Formula & Space group & Method & Result \\
\hline
hexagonal delafossite copper scandium oxide & - & r²SCAN & shear modulus G 49 GPa; modulus of elasticity in tension 133 GPa \\
La$_2$Mn$_2$Co$_{15}$ & R$\bar{3}$m & Meep, on r2SCAN & wire-grid polarizer extinction ratio at 365 nm 30.0 dB; optical transmission through the wire-grid polarizer (WGP) at 365 nm 69 % \\
Ti$_2$Ge & P6$_3$/mmc & r²SCAN & formation energy -0.61 eV per atom \\
Sc$_5$Ge$_2$Te$_2$ & Cmce & GGA-PBEsol & average volume per atom 21.0 A^3/atom \\
Sc$_3$SbO$_7$ & P2$_1$ & HSE & computed smallest valence-to-conduction band separation at the same k-point 5.68 eV; density ρ 4.83 g/cm^3; energy above the convex hull of competing phases 57 meV per atom \\
Fe$_2$NiB & Pnma & r2SCAN, with independent particles & thin-film extinction coefficient (k) at λ = 365 nm 2.68; 365 nm refractive index (RI) of the film 2.23 \\
ScGa(BO$_3$)$_2$ & R$\bar{3}$ & r²SCAN & density ρ 4.16 g/cm^3; energy above the convex hull of competing phases 0 meV per atom; cohesive energy (E$_{coh}$) 6.44 eV per atom \\
Li$_2$MnV(PO$_4$)$_2$F$_2$ & P$\bar{1}$ & r2SCAN+U & density ρ 3.31 g/cm^3; energy above the convex hull of competing phases 8 meV per atom \\